compound; case; method; remark; result
extra O atom at an interstitial site near the amorphous Al2O3/amorphous InGaZn4O7 interface; 2.5 Å from interface 2 in a-InGaZn4O7, bonded to 3 In for q = 0 and to 3 In for q = -2; HISS; "one site in one model; a metastable level in HSE06; includes a wider rearrangement of the stack; not converged with the cell's size; the same calculation in HSE06 missed its lab check"; transition level above valence band of amorphous InGaZn4O7 (-1/-2) 1.91 eV
O-deficient site (V_O) with 2 H added, close to the a-HfO2/a-InGaZn4O7 interface; a-HfO2 side of interface 1, d = 1.8 Å; HSE06; "one site in one model; one charge is only metastable; this method missed its lab check"; transition level above valence band of amorphous InGaZn4O7 (+2/0) 3.41 eV